Task: estimate the binary-encounter-Bethe (BEB) theory on Hartree-Fock orbitals with an ωB97M-V threshold result for gaseous WO2F (name: fluorodioxotungsten) (remark: not checked against measurements; Hartree-Fock's electronic state may differ from DFT's).
Answer: total electron-impact ionization cross section at 100 eV 7.17 Å², total electron-impact ionization cross section at 200 eV 6.36 Å², total electron-impact ionization cross section at 500 eV 4.08 Å² and total electron-impact ionization cross section at 1000 eV 2.57 Å²

Task: estimate the binary-encounter-Bethe (BEB) theory on Hartree-Fock orbitals with an ωB97M-V threshold result for gaseous PCl2(NCO) (name: dichloro(isocyanato)phosphine) (remark: not checked against measurements).
Answer: total electron-impact ionization cross section at 100 eV 12.3 Å², total electron-impact ionization cross section at 200 eV 9.88 Å², total electron-impact ionization cross section at 500 eV 5.86 Å² and total electron-impact ionization cross section at 1000 eV 3.56 Å²

Task: estimate the binary-encounter-Bethe (BEB) theory on Hartree-Fock orbitals with an ωB97M-V threshold result for gaseous SnF4(NMe3) (name: tetrafluoro(trimethylamine)tin) (remark: not checked against measurements).
Answer: total electron-impact ionization cross section at 100 eV 15.4 Å², total electron-impact ionization cross section at 200 eV 13.4 Å², total electron-impact ionization cross section at 500 eV 8.47 Å² and total electron-impact ionization cross section at 1000 eV 5.30 Å²

Q: What does binary-encounter-Bethe (BEB) theory on Hartree-Fock orbitals with an ωB97M-V threshold give for gaseous RhF3 (name: rhodium trifluoride) (remark: not checked against measurements; Hartree-Fock's electronic state may differ from DFT's)?
A: The total electron-impact ionization cross section at 100 eV is 6.76 Å², the total electron-impact ionization cross section at 200 eV is 6.34 Å², the total electron-impact ionization cross section at 500 eV is 4.27 Å² and the total electron-impact ionization cross section at 1000 eV is 2.74 Å².

Q: What does binary-encounter-Bethe (BEB) theory on Hartree-Fock orbitals with an ωB97M-V threshold give for gaseous RhH2F (name: fluorodihydridorhodium) (remark: not checked against measurements; Hartree-Fock's electronic state may differ from DFT's; a species has a lower, rearranged form)?
A: The total electron-impact ionization cross section at 100 eV is 7.01 Å², the total electron-impact ionization cross section at 200 eV is 6.04 Å², the total electron-impact ionization cross section at 500 eV is 3.82 Å² and the total electron-impact ionization cross section at 1000 eV is 2.39 Å².

Q: What does binary-encounter-Bethe (BEB) theory on Hartree-Fock orbitals with an ωB97M-V threshold give for gaseous WF4 (name: tungsten tetrafluoride) (remark: not checked against measurements; Hartree-Fock's electronic state may differ from DFT's)?
A: The total electron-impact ionization cross section at 100 eV is 7.39 Å², the total electron-impact ionization cross section at 200 eV is 6.86 Å², the total electron-impact ionization cross section at 500 eV is 4.58 Å² and the total electron-impact ionization cross section at 1000 eV is 2.93 Å².

Q: What does binary-encounter-Bethe (BEB) theory on Hartree-Fock orbitals with an ωB97M-V threshold give for gaseous PFBr2 (name: dibromofluorophosphine) (remark: not checked against measurements)?
A: The total electron-impact ionization cross section at 100 eV is 10.7 Å², the total electron-impact ionization cross section at 200 eV is 8.35 Å², the total electron-impact ionization cross section at 500 eV is 4.84 Å² and the total electron-impact ionization cross section at 1000 eV is 2.92 Å².

Task: estimate the binary-encounter-Bethe (BEB) theory on Hartree-Fock orbitals with an ωB97M-V threshold result for gaseous SnFBr (name: bromofluorotin) (remark: not checked against measurements).
Answer: total electron-impact ionization cross section at 100 eV 8.04 Å², total electron-impact ionization cross section at 200 eV 6.24 Å², total electron-impact ionization cross section at 500 eV 3.62 Å² and total electron-impact ionization cross section at 1000 eV 2.18 Å²

Q: What does binary-encounter-Bethe (BEB) theory on Hartree-Fock orbitals with an ωB97M-V threshold give for gaseous MoCl5(OH) (name: pentachloro(hydroxo)molybdenum) (remark: not checked against measurements; Hartree-Fock's electronic state may differ from DFT's)?
A: The total electron-impact ionization cross section at 100 eV is 19.6 Å², the total electron-impact ionization cross section at 200 eV is 15.6 Å², the total electron-impact ionization cross section at 500 eV is 9.15 Å² and the total electron-impact ionization cross section at 1000 eV is 5.55 Å².

Task: estimate the binary-encounter-Bethe (BEB) theory on Hartree-Fock orbitals with an ωB97M-V threshold result for gaseous BCl3(AsH3) (name: (arsine)trichloroboron) (remark: not checked against measurements).
Answer: total electron-impact ionization cross section at 100 eV 15.1 Å², total electron-impact ionization cross section at 200 eV 11.5 Å², total electron-impact ionization cross section at 500 eV 6.54 Å² and total electron-impact ionization cross section at 1000 eV 3.91 Å²

Q: What does binary-encounter-Bethe (BEB) theory on Hartree-Fock orbitals with an ωB97M-V threshold give for gaseous PtOF2 (name: difluorooxoplatinum) (remark: not checked against measurements; Hartree-Fock's electronic state may differ from DFT's)?
A: The total electron-impact ionization cross section at 100 eV is 7.53 Å², the total electron-impact ionization cross section at 200 eV is 6.86 Å², the total electron-impact ionization cross section at 500 eV is 4.51 Å² and the total electron-impact ionization cross section at 1000 eV is 2.87 Å².

Q: What does binary-encounter-Bethe (BEB) theory on Hartree-Fock orbitals with an ωB97M-V threshold give for gaseous CH2ClCH2Cl (name: 1,2-dichloroethane) (remark: not checked against measurements)?
A: The total electron-impact ionization cross section at 100 eV is 10.7 Å², the total electron-impact ionization cross section at 200 eV is 8.44 Å², the total electron-impact ionization cross section at 500 eV is 4.89 Å² and the total electron-impact ionization cross section at 1000 eV is 2.95 Å².

Task: estimate the binary-encounter-Bethe (BEB) theory on Hartree-Fock orbitals with an ωB97M-V threshold result for gaseous InCl2(OMe) (name: dichloro(methoxo)indium) (remark: not checked against measurements).
Answer: total electron-impact ionization cross section at 100 eV 13.7 Å², total electron-impact ionization cross section at 200 eV 11.2 Å², total electron-impact ionization cross section at 500 eV 6.79 Å² and total electron-impact ionization cross section at 1000 eV 4.18 Å²

Q: What does binary-encounter-Bethe (BEB) theory on Hartree-Fock orbitals with an ωB97M-V threshold give for gaseous TiCl4(OH2) (name: aquatetrachlorotitanium) (remark: not checked against measurements; Hartree-Fock's electronic state may differ from DFT's)?
A: The total electron-impact ionization cross section at 100 eV is 16.7 Å², the total electron-impact ionization cross section at 200 eV is 13.3 Å², the total electron-impact ionization cross section at 500 eV is 7.80 Å² and the total electron-impact ionization cross section at 1000 eV is 4.73 Å².

Q: What does binary-encounter-Bethe (BEB) theory on Hartree-Fock orbitals with an ωB97M-V threshold give for gaseous TaCl5(PH3) (name: pentachloro(phosphine)tantalum) (remark: not checked against measurements; Hartree-Fock's electronic state may differ from DFT's)?
A: The total electron-impact ionization cross section at 100 eV is 22.0 Å², the total electron-impact ionization cross section at 200 eV is 17.1 Å², the total electron-impact ionization cross section at 500 eV is 9.85 Å² and the total electron-impact ionization cross section at 1000 eV is 5.92 Å².

Task: estimate the binary-encounter-Bethe (BEB) theory on Hartree-Fock orbitals with an ωB97M-V threshold result for gaseous InCl2Br (name: bromodichloroindium) (remark: not checked against measurements).
Answer: total electron-impact ionization cross section at 100 eV 12.6 Å², total electron-impact ionization cross section at 200 eV 9.98 Å², total electron-impact ionization cross section at 500 eV 5.90 Å² and total electron-impact ionization cross section at 1000 eV 3.60 Å²

Task: estimate the binary-encounter-Bethe (BEB) theory on Hartree-Fock orbitals with an ωB97M-V threshold result for gaseous CF3OCF=CF2 (name: perfluoro(methyl vinyl ether)) (remark: not checked against measurements).
Answer: total electron-impact ionization cross section at 100 eV 10.5 Å², total electron-impact ionization cross section at 200 eV 9.97 Å², total electron-impact ionization cross section at 500 eV 6.74 Å² and total electron-impact ionization cross section at 1000 eV 4.33 Å²

Q: What does binary-encounter-Bethe (BEB) theory on Hartree-Fock orbitals with an ωB97M-V threshold give for gaseous SnCl2I2 (name: dichlorodiiodotin) (remark: not checked against measurements)?
A: The total electron-impact ionization cross section at 100 eV is 17.4 Å², the total electron-impact ionization cross section at 200 eV is 12.9 Å², the total electron-impact ionization cross section at 500 eV is 7.17 Å² and the total electron-impact ionization cross section at 1000 eV is 4.25 Å².

Task: estimate the binary-encounter-Bethe (BEB) theory on Hartree-Fock orbitals with an ωB97M-V threshold result for gaseous GaMeBr2 (name: dibromo(methyl)gallium) (remark: not checked against measurements).
Answer: total electron-impact ionization cross section at 100 eV 12.9 Å², total electron-impact ionization cross section at 200 eV 9.96 Å², total electron-impact ionization cross section at 500 eV 5.85 Å² and total electron-impact ionization cross section at 1000 eV 3.58 Å²

Q: What does binary-encounter-Bethe (BEB) theory on Hartree-Fock orbitals with an ωB97M-V threshold give for gaseous WF5(NHtBu) (name: (tert-butylamido)pentafluorotungsten) (remark: not checked against measurements; Hartree-Fock's electronic state may differ from DFT's)?
A: The total electron-impact ionization cross section at 100 eV is 18.9 Å², the total electron-impact ionization cross section at 200 eV is 16.6 Å², the total electron-impact ionization cross section at 500 eV is 10.5 Å² and the total electron-impact ionization cross section at 1000 eV is 6.60 Å².

Task: estimate the binary-encounter-Bethe (BEB) theory on Hartree-Fock orbitals with an ωB97M-V threshold result for gaseous SeOBr2 (name: dibromooxoselenium) (remark: not checked against measurements).
Answer: total electron-impact ionization cross section at 100 eV 11.4 Å², total electron-impact ionization cross section at 200 eV 8.92 Å², total electron-impact ionization cross section at 500 eV 5.15 Å² and total electron-impact ionization cross section at 1000 eV 3.10 Å²

Q: What does binary-encounter-Bethe (BEB) theory on Hartree-Fock orbitals with an ωB97M-V threshold give for gaseous PHF2 (name: difluorophosphine) (remark: not checked against measurements)?
A: The total electron-impact ionization cross section at 100 eV is 4.96 Å², the total electron-impact ionization cross section at 200 eV is 4.33 Å², the total electron-impact ionization cross section at 500 eV is 2.76 Å² and the total electron-impact ionization cross section at 1000 eV is 1.73 Å².

Task: estimate the binary-encounter-Bethe (BEB) theory on Hartree-Fock orbitals with an ωB97M-V threshold result for gaseous ZrHF3 (name: trifluorohydridozirconium) (remark: not checked against measurements; Hartree-Fock's electronic state may differ from DFT's).
Answer: total electron-impact ionization cross section at 100 eV 6.55 Å², total electron-impact ionization cross section at 200 eV 5.96 Å², total electron-impact ionization cross section at 500 eV 3.92 Å² and total electron-impact ionization cross section at 1000 eV 2.49 Å²

Q: What does binary-encounter-Bethe (BEB) theory on Hartree-Fock orbitals with an ωB97M-V threshold give for gaseous CFCl3 (name: trichlorofluoromethane) (remark: not checked against measurements)?
A: The total electron-impact ionization cross section at 100 eV is 10.8 Å², the total electron-impact ionization cross section at 200 eV is 8.77 Å², the total electron-impact ionization cross section at 500 eV is 5.23 Å² and the total electron-impact ionization cross section at 1000 eV is 3.19 Å².